## (011)-oriented Mn2Ag3Ba4O4S4 surface (space group Ibam, orthorhombic)
r²SCAN results
surface energy: 0.6 J/m2

## strontium tantalum nitride (SrTa2N4) (space group Cmcm, orthorhombic), (110) slab
r²SCAN results
surface energy: 1.0 J/m2

## lithium gadolinium telluride (LiGdTe2) (space group P3m1, trigonal), (11-20) slab
r²SCAN results
surface energy: 0.5 J/m2

## cadmium beryllium sulfide (CdBe3S4) (space group R3m, rhombohedral), (11-20) slab
r²SCAN results
surface energy: 0.3 J/m2